Computed values

| crystal | system | method | remark | Hf 4f7/2 binding energy shift relative to the substrate peak [eV] | initial-state contribution to the substrate-referenced hafnium 4f7/2 binding-energy shift [eV] | Hf 4f7/2 XPS shift due to final-state effects, measured from the substrate's own peak [eV] |
|---|---|---|---|---|---|---|
| fluorinated monoclinic HfO2(001), with 7.6 bridging F per nm² | surface Hf atom (bonded to 4 O and 2 F, and to Cl of the adsorbate; 0.9 Å below the adsorbate-free surface's top heavy atom) beside reacted HCl (split into Cl (on Hf) and H (on O)), coverage 0.95 per nm² | r2SCAN ΔSCF on r2SCAN+rVV10 geometries | its lab check passed, but had no case like this; one of several forms of this termination; the surface is metastable, as it has a lower form; other products may be lower; less sure for a transition metal in a compound | 0.49 | 0.24 | 0.25 |